SmS2 (C2/m), temperature: 300 by Boltzmann equation in PET-OMat, on a structure that the potential relaxed and DFT didn't => MLIP-BTE ⟨κ_lat⟩ at 300 K 5.71 W/m-K, κL along the highest-κL direction (BTE, MLIP, 300 K) 6.77 W/m-K, lowest directional lattice thermal conductivity at 300 K from the Boltzmann transport equation with a machine-learning interatomic potential 5.16 W/m-K, ratio of κL along the most conductive direction to that along the least conductive at 300 K (Boltzmann transport, ML interatomic potential) 1.31, Tr(κL)/3 of the isotope-pure crystal at 300 K from the phonon Boltzmann equation with an ML interatomic potential 5.84 W/m-K, mode-averaged relative phonon linewidth ⟨Γ/ω⟩ (MLFF + BTE, 300 K) 1.74 %
Ta2Ru4CdSn (I41/amd), temperature: 300 by Boltzmann equation in PET-MAD, on a structure that the potential relaxed and DFT didn't (remark: without scattering by electrons) => MLIP-BTE ⟨κ_lat⟩ at 300 K 14.48 W/m-K, κL along the highest-κL direction (BTE, MLIP, 300 K) 14.62 W/m-K, lowest directional lattice thermal conductivity at 300 K from the Boltzmann transport equation with a machine-learning interatomic potential 14.21 W/m-K, ratio of κL along the most conductive direction to that along the least conductive at 300 K (Boltzmann transport, ML interatomic potential) 1.03, Tr(κL)/3 of the isotope-pure crystal at 300 K from the phonon Boltzmann equation with an ML interatomic potential 15.78 W/m-K, κL along a at 300 K (MLIP, BTE) 14.62 W/m-K
trigonal SnGeSi4 (P-3m1), temperature: 300 by Boltzmann equation in PET-MAD, on a structure that the potential relaxed and DFT didn't => MLIP-BTE ⟨κ_lat⟩ at 300 K 32.27 W/m-K, κL along the highest-κL direction (BTE, MLIP, 300 K) 40.99 W/m-K, lowest directional lattice thermal conductivity at 300 K from the Boltzmann transport equation with a machine-learning interatomic potential 14.83 W/m-K, ratio of κL along the most conductive direction to that along the least conductive at 300 K (Boltzmann transport, ML interatomic potential) 2.76, Tr(κL)/3 of the isotope-pure crystal at 300 K from the phonon Boltzmann equation with an ML interatomic potential 35.40 W/m-K, mode-averaged relative phonon linewidth ⟨Γ/ω⟩ (MLFF + BTE, 300 K) 0.36 %
c-BAs, temperature: 300 by Boltzmann equation in PET-MAD, on a structure that the potential relaxed and DFT didn't => MLIP-BTE ⟨κ_lat⟩ at 300 K 1215.16 W/m-K, κL along the highest-κL direction (BTE, MLIP, 300 K) 1215.16 W/m-K, lowest directional lattice thermal conductivity at 300 K from the Boltzmann transport equation with a machine-learning interatomic potential 1215.16 W/m-K, ratio of κL along the most conductive direction to that along the least conductive at 300 K (Boltzmann transport, ML interatomic potential) 1.00, Tr(κL)/3 of the isotope-pure crystal at 300 K from the phonon Boltzmann equation with an ML interatomic potential 1384.24 W/m-K, mode-averaged relative phonon linewidth ⟨Γ/ω⟩ (MLFF + BTE, 300 K) 0.03 %; vs measured: thermal conductivity = 1000 W/(m K) (zincblende, single crystal, grown by CVT with NH4I)
tetragonal ordered MgSe0.2S0.8 (I-4m2), temperature: 300, grain: 20 by Boltzmann equation in PET-MAD, on a structure that the potential relaxed and DFT didn't => MLIP-BTE ⟨κ_lat⟩ at 300 K 19.51 W/m-K, κL along the highest-κL direction (BTE, MLIP, 300 K) 23.10 W/m-K, lowest directional lattice thermal conductivity at 300 K from the Boltzmann transport equation with a machine-learning interatomic potential 12.32 W/m-K, ratio of κL along the most conductive direction to that along the least conductive at 300 K (Boltzmann transport, ML interatomic potential) 1.88, Tr(κL)/3 of the isotope-pure crystal at 300 K from the phonon Boltzmann equation with an ML interatomic potential 20.76 W/m-K, mode-averaged relative phonon linewidth ⟨Γ/ω⟩ (MLFF + BTE, 300 K) 0.62 %
tetragonal Al2BeS4 (I-42m), temperature: 300, grain: 20 by Boltzmann equation in PET-MAD, on a structure that the potential relaxed and DFT didn't => MLIP-BTE ⟨κ_lat⟩ at 300 K 28.36 W/m-K, κL along the highest-κL direction (BTE, MLIP, 300 K) 28.87 W/m-K, lowest directional lattice thermal conductivity at 300 K from the Boltzmann transport equation with a machine-learning interatomic potential 28.10 W/m-K, ratio of κL along the most conductive direction to that along the least conductive at 300 K (Boltzmann transport, ML interatomic potential) 1.03, Tr(κL)/3 of the isotope-pure crystal at 300 K from the phonon Boltzmann equation with an ML interatomic potential 28.73 W/m-K, mode-averaged relative phonon linewidth ⟨Γ/ω⟩ (MLFF + BTE, 300 K) 0.53 %
cubic Mg6GeO8 (Fm-3m), temperature: 300 by Boltzmann equation in PET-MAD, on a structure that the potential relaxed and DFT didn't => MLIP-BTE ⟨κ_lat⟩ at 300 K 15.20 W/m-K, κL along the highest-κL direction (BTE, MLIP, 300 K) 15.20 W/m-K, lowest directional lattice thermal conductivity at 300 K from the Boltzmann transport equation with a machine-learning interatomic potential 15.20 W/m-K, ratio of κL along the most conductive direction to that along the least conductive at 300 K (Boltzmann transport, ML interatomic potential) 1.00, Tr(κL)/3 of the isotope-pure crystal at 300 K from the phonon Boltzmann equation with an ML interatomic potential 15.68 W/m-K, mode-averaged relative phonon linewidth ⟨Γ/ω⟩ (MLFF + BTE, 300 K) 1.08 %
hexagonal TiLaSbO6 (P-6c2), temperature: 300 by Boltzmann equation in PET-MAD, on a structure that the potential relaxed and DFT didn't => MLIP-BTE ⟨κ_lat⟩ at 300 K 6.38 W/m-K, κL along the highest-κL direction (BTE, MLIP, 300 K) 6.84 W/m-K, lowest directional lattice thermal conductivity at 300 K from the Boltzmann transport equation with a machine-learning interatomic potential 6.15 W/m-K, ratio of κL along the most conductive direction to that along the least conductive at 300 K (Boltzmann transport, ML interatomic potential) 1.11, Tr(κL)/3 of the isotope-pure crystal at 300 K from the phonon Boltzmann equation with an ML interatomic potential 6.42 W/m-K, mode-averaged relative phonon linewidth ⟨Γ/ω⟩ (MLFF + BTE, 300 K) 1.73 %
tetragonal Pt4Cu5O9 (I-42m), temperature: 300, grain: 50 by Boltzmann equation in PET-OMat, on a structure that the potential relaxed and DFT didn't => MLIP-BTE ⟨κ_lat⟩ at 300 K 11.83 W/m-K, κL along the highest-κL direction (BTE, MLIP, 300 K) 16.05 W/m-K, lowest directional lattice thermal conductivity at 300 K from the Boltzmann transport equation with a machine-learning interatomic potential 9.73 W/m-K, ratio of κL along the most conductive direction to that along the least conductive at 300 K (Boltzmann transport, ML interatomic potential) 1.65, Tr(κL)/3 of the isotope-pure crystal at 300 K from the phonon Boltzmann equation with an ML interatomic potential 11.92 W/m-K, mode-averaged relative phonon linewidth ⟨Γ/ω⟩ (MLFF + BTE, 300 K) 1.09 %
MgBeTe2 (P-4m2), temperature: 300 by Boltzmann equation in PET-MAD, on a structure that the potential relaxed and DFT didn't => MLIP-BTE ⟨κ_lat⟩ at 300 K 22.09 W/m-K, κL along the highest-κL direction (BTE, MLIP, 300 K) 23.88 W/m-K, lowest directional lattice thermal conductivity at 300 K from the Boltzmann transport equation with a machine-learning interatomic potential 18.50 W/m-K, ratio of κL along the most conductive direction to that along the least conductive at 300 K (Boltzmann transport, ML interatomic potential) 1.29, Tr(κL)/3 of the isotope-pure crystal at 300 K from the phonon Boltzmann equation with an ML interatomic potential 24.90 W/m-K, mode-averaged relative phonon linewidth ⟨Γ/ω⟩ (MLFF + BTE, 300 K) 0.68 %
rhombohedral Mg13Se7S6 (R-3), temperature: 300 by Boltzmann equation in PET-MAD, on a structure that the potential relaxed and DFT didn't => MLIP-BTE ⟨κ_lat⟩ at 300 K 2.81 W/m-K, κL along the highest-κL direction (BTE, MLIP, 300 K) 3.09 W/m-K, lowest directional lattice thermal conductivity at 300 K from the Boltzmann transport equation with a machine-learning interatomic potential 2.67 W/m-K, ratio of κL along the most conductive direction to that along the least conductive at 300 K (Boltzmann transport, ML interatomic potential) 1.16, Tr(κL)/3 of the isotope-pure crystal at 300 K from the phonon Boltzmann equation with an ML interatomic potential 2.84 W/m-K, mode-averaged relative phonon linewidth ⟨Γ/ω⟩ (MLFF + BTE, 300 K) 2.93 %
cubic FeLuLiH6 (F-43m), temperature: 300 by Boltzmann equation in PET-MAD, on a structure that the potential relaxed and DFT didn't => MLIP-BTE ⟨κ_lat⟩ at 300 K 4.17 W/m-K, κL along the highest-κL direction (BTE, MLIP, 300 K) 4.17 W/m-K, lowest directional lattice thermal conductivity at 300 K from the Boltzmann transport equation with a machine-learning interatomic potential 4.17 W/m-K, ratio of κL along the most conductive direction to that along the least conductive at 300 K (Boltzmann transport, ML interatomic potential) 1.00, Tr(κL)/3 of the isotope-pure crystal at 300 K from the phonon Boltzmann equation with an ML interatomic potential 4.19 W/m-K, mode-averaged relative phonon linewidth ⟨Γ/ω⟩ (MLFF + BTE, 300 K) 3.90 %
cubic Al2MgO4 (Fd-3m), temperature: 300 by Boltzmann equation in PET-MAD, on a structure that the potential relaxed and DFT didn't => MLIP-BTE ⟨κ_lat⟩ at 300 K 33.24 W/m-K, κL along the highest-κL direction (BTE, MLIP, 300 K) 33.24 W/m-K, lowest directional lattice thermal conductivity at 300 K from the Boltzmann transport equation with a machine-learning interatomic potential 33.24 W/m-K, ratio of κL along the most conductive direction to that along the least conductive at 300 K (Boltzmann transport, ML interatomic potential) 1.00, Tr(κL)/3 of the isotope-pure crystal at 300 K from the phonon Boltzmann equation with an ML interatomic potential 34.10 W/m-K, mode-averaged relative phonon linewidth ⟨Γ/ω⟩ (MLFF + BTE, 300 K) 0.79 %; vs measured: thermal conductivity = 14.6 W/(m K) (spinel, 298 K)
TiSnO4 (I41md), temperature: 300 by Boltzmann equation in PET-MAD, on a structure that the potential relaxed and DFT didn't => MLIP-BTE ⟨κ_lat⟩ at 300 K 5.36 W/m-K, κL along the highest-κL direction (BTE, MLIP, 300 K) 6.13 W/m-K, lowest directional lattice thermal conductivity at 300 K from the Boltzmann transport equation with a machine-learning interatomic potential 4.97 W/m-K, ratio of κL along the most conductive direction to that along the least conductive at 300 K (Boltzmann transport, ML interatomic potential) 1.24, Tr(κL)/3 of the isotope-pure crystal at 300 K from the phonon Boltzmann equation with an ML interatomic potential 5.38 W/m-K, mode-averaged relative phonon linewidth ⟨Γ/ω⟩ (MLFF + BTE, 300 K) 4.42 %
YAl(BO3)2 (R-3), temperature: 300, grain: 20 by Boltzmann equation in PET-MAD, on a structure that the potential relaxed and DFT didn't => MLIP-BTE ⟨κ_lat⟩ at 300 K 9.06 W/m-K, κL along the highest-κL direction (BTE, MLIP, 300 K) 9.22 W/m-K, lowest directional lattice thermal conductivity at 300 K from the Boltzmann transport equation with a machine-learning interatomic potential 8.75 W/m-K, ratio of κL along the most conductive direction to that along the least conductive at 300 K (Boltzmann transport, ML interatomic potential) 1.05, Tr(κL)/3 of the isotope-pure crystal at 300 K from the phonon Boltzmann equation with an ML interatomic potential 9.13 W/m-K, mode-averaged relative phonon linewidth ⟨Γ/ω⟩ (MLFF + BTE, 300 K) 1.59 %
rhombohedral Al2Mg4CN6 (R-3m), temperature: 300 by Boltzmann equation in PET-MAD, on a structure that the potential relaxed and DFT didn't => MLIP-BTE ⟨κ_lat⟩ at 300 K 7.96 W/m-K, κL along the highest-κL direction (BTE, MLIP, 300 K) 9.33 W/m-K, lowest directional lattice thermal conductivity at 300 K from the Boltzmann transport equation with a machine-learning interatomic potential 5.20 W/m-K, ratio of κL along the most conductive direction to that along the least conductive at 300 K (Boltzmann transport, ML interatomic potential) 1.79, Tr(κL)/3 of the isotope-pure crystal at 300 K from the phonon Boltzmann equation with an ML interatomic potential 8.09 W/m-K, mode-averaged relative phonon linewidth ⟨Γ/ω⟩ (MLFF + BTE, 300 K) 1.89 %
cubic Ga2CdO4 (Fd-3m), temperature: 300 by Boltzmann equation in PET-MAD, on a structure that the potential relaxed and DFT didn't => MLIP-BTE ⟨κ_lat⟩ at 300 K 10.27 W/m-K, κL along the highest-κL direction (BTE, MLIP, 300 K) 10.27 W/m-K, lowest directional lattice thermal conductivity at 300 K from the Boltzmann transport equation with a machine-learning interatomic potential 10.27 W/m-K, ratio of κL along the most conductive direction to that along the least conductive at 300 K (Boltzmann transport, ML interatomic potential) 1.00, Tr(κL)/3 of the isotope-pure crystal at 300 K from the phonon Boltzmann equation with an ML interatomic potential 10.38 W/m-K, mode-averaged relative phonon linewidth ⟨Γ/ω⟩ (MLFF + BTE, 300 K) 2.10 %
ZnGeP2 (P-4m2), temperature: 300, grain: 20 by Boltzmann equation in PET-MAD, on a structure that the potential relaxed and DFT didn't => MLIP-BTE ⟨κ_lat⟩ at 300 K 50.34 W/m-K, κL along the highest-κL direction (BTE, MLIP, 300 K) 52.00 W/m-K, lowest directional lattice thermal conductivity at 300 K from the Boltzmann transport equation with a machine-learning interatomic potential 47.03 W/m-K, ratio of κL along the most conductive direction to that along the least conductive at 300 K (Boltzmann transport, ML interatomic potential) 1.11, Tr(κL)/3 of the isotope-pure crystal at 300 K from the phonon Boltzmann equation with an ML interatomic potential 57.57 W/m-K, mode-averaged relative phonon linewidth ⟨Γ/ω⟩ (MLFF + BTE, 300 K) 0.70 %; vs measured: ZnGeP2 (chalcopyrite, I-42d): thermal conductivity = 0.35 W/(cm K), or 35 W/(m K) (single crystal)
trigonal VMg2O3 (P-3m1), temperature: 300 by Boltzmann equation in PET-OMat, on a structure that the potential relaxed and DFT didn't => MLIP-BTE ⟨κ_lat⟩ at 300 K 20.42 W/m-K, κL along the highest-κL direction (BTE, MLIP, 300 K) 21.86 W/m-K, lowest directional lattice thermal conductivity at 300 K from the Boltzmann transport equation with a machine-learning interatomic potential 17.54 W/m-K, ratio of κL along the most conductive direction to that along the least conductive at 300 K (Boltzmann transport, ML interatomic potential) 1.25, Tr(κL)/3 of the isotope-pure crystal at 300 K from the phonon Boltzmann equation with an ML interatomic potential 21.45 W/m-K, mode-averaged relative phonon linewidth ⟨Γ/ω⟩ (MLFF + BTE, 300 K) 0.99 %
VFeO4-I, temperature: 300 by Boltzmann equation in PET-OMat, on a structure that the potential relaxed and DFT didn't (remark: without scattering by spins) => MLIP-BTE ⟨κ_lat⟩ at 300 K 3.76 W/m-K, κL along the highest-κL direction (BTE, MLIP, 300 K) 4.48 W/m-K, lowest directional lattice thermal conductivity at 300 K from the Boltzmann transport equation with a machine-learning interatomic potential 3.21 W/m-K, ratio of κL along the most conductive direction to that along the least conductive at 300 K (Boltzmann transport, ML interatomic potential) 1.40, Tr(κL)/3 of the isotope-pure crystal at 300 K from the phonon Boltzmann equation with an ML interatomic potential 3.76 W/m-K, κL along a at 300 K (MLIP, BTE) 4.32 W/m-K
GaAl4N5 (R3m), temperature: 300, grain: 20 by Boltzmann equation in PET-MAD, on a structure that the potential relaxed and DFT didn't => MLIP-BTE ⟨κ_lat⟩ at 300 K 136.18 W/m-K, κL along the highest-κL direction (BTE, MLIP, 300 K) 169.98 W/m-K, lowest directional lattice thermal conductivity at 300 K from the Boltzmann transport equation with a machine-learning interatomic potential 68.59 W/m-K, ratio of κL along the most conductive direction to that along the least conductive at 300 K (Boltzmann transport, ML interatomic potential) 2.48, Tr(κL)/3 of the isotope-pure crystal at 300 K from the phonon Boltzmann equation with an ML interatomic potential 141.08 W/m-K, mode-averaged relative phonon linewidth ⟨Γ/ω⟩ (MLFF + BTE, 300 K) 0.22 %
gamma-V2CoO6, temperature: 300 by Boltzmann equation in PET-OMat, on a structure that the potential relaxed and DFT didn't (remark: without scattering by spins) => MLIP-BTE ⟨κ_lat⟩ at 300 K 3.30 W/m-K, κL along the highest-κL direction (BTE, MLIP, 300 K) 3.95 W/m-K, lowest directional lattice thermal conductivity at 300 K from the Boltzmann transport equation with a machine-learning interatomic potential 2.81 W/m-K, ratio of κL along the most conductive direction to that along the least conductive at 300 K (Boltzmann transport, ML interatomic potential) 1.40, Tr(κL)/3 of the isotope-pure crystal at 300 K from the phonon Boltzmann equation with an ML interatomic potential 3.31 W/m-K, κL along a at 300 K (MLIP, BTE) 3.59 W/m-K
orthorhombic LuSbS3 (Pnma), temperature: 300 by Boltzmann equation in PET-MAD, on a structure that the potential relaxed and DFT didn't => MLIP-BTE ⟨κ_lat⟩ at 300 K 3.15 W/m-K, κL along the highest-κL direction (BTE, MLIP, 300 K) 6.51 W/m-K, lowest directional lattice thermal conductivity at 300 K from the Boltzmann transport equation with a machine-learning interatomic potential 1.23 W/m-K, ratio of κL along the most conductive direction to that along the least conductive at 300 K (Boltzmann transport, ML interatomic potential) 5.31, Tr(κL)/3 of the isotope-pure crystal at 300 K from the phonon Boltzmann equation with an ML interatomic potential 3.16 W/m-K, mode-averaged relative phonon linewidth ⟨Γ/ω⟩ (MLFF + BTE, 300 K) 2.12 %
cubic Fe2ZnO4 (Fd-3m), temperature: 300 by Boltzmann equation in PET-OMat, on a structure that the potential relaxed and DFT didn't => MLIP-BTE ⟨κ_lat⟩ at 300 K 18.18 W/m-K, κL along the highest-κL direction (BTE, MLIP, 300 K) 18.18 W/m-K, lowest directional lattice thermal conductivity at 300 K from the Boltzmann transport equation with a machine-learning interatomic potential 18.18 W/m-K, ratio of κL along the most conductive direction to that along the least conductive at 300 K (Boltzmann transport, ML interatomic potential) 1.00, Tr(κL)/3 of the isotope-pure crystal at 300 K from the phonon Boltzmann equation with an ML interatomic potential 18.44 W/m-K, mode-averaged relative phonon linewidth ⟨Γ/ω⟩ (MLFF + BTE, 300 K) 1.63 %; vs measured: thermal conductivity = 0.0406 W/(cm K) (ceramic, 293 K, sintered at 1300 C)